Computed values

At the DFT (r2SCAN) level, the (11-20) surface of Nb2C (P-3m1) (7.8 Å film) shows a γ<sub>surf</sub> of 3.15 J/m². According to hybrid DFT (HSE06), MgAl<sub>2</sub>Se<sub>3</sub>S (Cm, No. 8) has a ρ of 3.374 g/cm³, a ⟨d<sub>NN</sub>⟩ of 2.357 angstrom, a length of lattice vector a of 7.654 angstrom, a unit cell dimension b of 7.570 angstrom, a c-axis length of 6.992 angstrom and a lattice parameter β (conventional cell) of 122.5 °.